First-principles data

formula & system & method & remark & result \\
\hline
Si-Sn bond oxidation in an aqueous medium with HO$_{2}$⁻ as the oxidant (SiGeSn represented by a SiF$_{3}$-SnH$_{3}$ cluster) & 3 additional explicit water molecules, 1 M etchant, stepwise oxidation & ωB97M-V/C-PCM//B3LYP-D4 & this method missed its lab check & Gibbs energy of the fourth intermediate relative to the separated reactants (with the bond broken and a new group on the center, 25 °C) -50.5 kJ/mol; Gibbs energy of the fifth transition state relative to the separated reactants (H transfer, 25 °C) -47.3 kJ/mol; Gibbs energy of the fifth intermediate relative to the separated reactants (with the bond broken and a new group on the center, 25 °C) -57.8 kJ/mol; Gibbs energy of the sixth transition state relative to the separated reactants (Si-Sn forms, 25 °C) -36.2 kJ/mol; Gibbs energy of the sixth intermediate relative to the separated reactants (adduct, 25 °C) -57.1 kJ/mol; Gibbs energy of the seventh transition state relative to the separated reactants (Si-O breaks, 25 °C) -55.8 kJ/mol \\
aqueous cleavage of the Si-O bond of Si(OH)3-OAl(OH)3⁻ (a cluster model of a silicate of Al) by HF with H3O⁺ & 3 additional explicit water molecules, 1 M preassociated etchant, associative pathway & PBE0-D3(BJ)/SMD//B3LYP-D4 & this method missed its lab check; includes the metal's uptake of water; the metal may hold too few waters; forms with a further bridge, which can be much lower, were left out & Gibbs energy of the fourth intermediate relative to the separated reactants (adduct, 25 °C) -15.8 kJ/mol; Gibbs energy of the fifth transition state relative to the separated reactants (Si-O breaks, 25 °C) -9.6 kJ/mol; Gibbs energy of the product complex relative to the separated reactants (25 °C) -35.0 kJ/mol \\
aqueous SiF$_{3}$-OGe(OH)$_{3}$ + H$_{3}$PO$_{4}$ reaction (Si–O cleavage, SiGe oxide cluster model) & extra explicit waters: 3, etchant: 1 M, mechanism: associative & r2SCAN-D4/SMD//B3LYP-D4 & this method missed its lab check & Gibbs energy of the fourth intermediate relative to the separated reactants (adduct, 25 °C) 20.0 kJ/mol; Gibbs energy of the fifth transition state relative to the separated reactants (Si-O breaks, 25 °C) 27.7 kJ/mol; Gibbs energy of the product complex relative to the separated reactants (25 °C) 16.3 kJ/mol \\
the aqueous cleavage of the Si-N bond of Si(NH2)3-NHSi(OH)3 (a cluster model of silicon nitride) by F⁻ & 3 further explicit waters, etchant at 1 mol/L, associative path & PBE0-D3(BJ)/SMD//B3LYP-D4 & this method missed its lab check & Gibbs energy of the fourth intermediate relative to the separated reactants (adduct, 25 °C) 21.8 kJ/mol; Gibbs energy of the fifth transition state relative to the separated reactants (Si-N breaks, 25 °C) 31.6 kJ/mol; Gibbs energy of the product complex relative to the separated reactants (25 °C) -30.1 kJ/mol \\